DFT results

Calculations on In3Au2P5 (P4/mmm) with PET-OMat-S (machine-learned potential) yield a lowest optical phonon at the zone centre (negative if imaginary) of -39.72 cm⁻¹.
Calculations on Pb7SnS6Se2 (P2/m) with MACE-MPA-0 (machine-learned potential) yield a lowest optical phonon at the zone centre (negative if imaginary) of -53.38 cm⁻¹.
With PBEsol, we obtain for Au2CuTiTe4 (I-42m) a lowest optical phonon at the zone centre (negative if imaginary) of 17.34 cm⁻¹.
With PET-OMAD-S (machine-learned potential), we obtain for MgAgCl3 (P2_1/m) a lowest optical phonon at the zone centre (negative if imaginary) of 20.79 cm⁻¹.